Calculated properties

We ran rigid-ion Morse (force field) on Ca$_3$MgGe$_4$O$_{12}$ [Pm, No. 6] and found that its VRH shear modulus G is 108.2 GPa, its Hill-averaged Young's modulus is 278.0 GPa, its Poisson's ratio (Hill) is 0.284, its polycrystalline P-wave velocity is 8.417 km/s, its polycrystalline shear wave velocity is 4.620 km/s and its Debye temperature from elastic constants is 705.5 K.
We ran revTPSS on CaCu2Sn2 [I4/mmm] and found that its density of states N(E) averaged over approximately E$_F$ ± 0.2 eV is 0.334 states/eV per atom.
When Nb$_2$Mo$_2$AgCu$_3$ [P4mm, No. 99] (biaxially strained by +0.8% in the (001) plane) is calculated with r2SCAN, the relative change in the (001) interplanar spacing is -0.643 %.
We ran LDA on L10 VIr [P4/mmm] and found that its density of states N(E) averaged over approximately E$_F$ ± 0.2 eV is 1.057 states/eV per atom, its average electron speed at the Fermi level is 4.650 10⁵ m/s, its VRH shear modulus G is 141.9 GPa, its Hill-averaged Young's modulus is 370.3 GPa, its elastic constant C$_{11}$ is 569.4 GPa and its elastic constant C$_{12}$ is 131.3 GPa.
We ran PBEsol on Ir$_7$Al$_3$ [C2/m, No. 12] (biaxially strained by -2% in the (010) plane) and found that its density of states N(E) averaged over approximately E$_F$ ± 0.2 eV is 0.473 states/eV per atom, its total energy per atom referenced to zero strain is 16.76 meV/atom and its average in-plane normal stress (+ tensile, − compressive) is -10.31 GPa.
We ran WC on CuAu$_5$In$_2$ [Pmm2, No. 25] (biaxially strained by -2% in the (010) plane) (remark: doubtful: the k-mesh, or the interpolation on it, may be too coarse) and found that its density of states N(E) averaged over approximately E$_F$ ± 0.2 eV is 0.323 states/eV per atom.
We ran LDA on Pd$_2$CrTe$_4$ [C2/m, No. 12] (uudd state) and found that its maximum spin magnetic moment on a single atom is 2.209 Bohr magnetons and its ΔE relative to the FM-initialised state is 16.86 meV per Cr atom.
When Mn$_3$FeCo$_4$ [P4/mmm, No. 123] is calculated with MEAM (force field), the VRH shear modulus G is 41.59 GPa, the Hill-averaged Young's modulus is 116.0 GPa, the elastic constant C$_{11}$ is 194.2 GPa, the elastic constant C$_{12}$ is 186.6 GPa, the elastic constant C$_{13}$ is 172.0 GPa and the elastic constant C$_{33}$ is 213.2 GPa.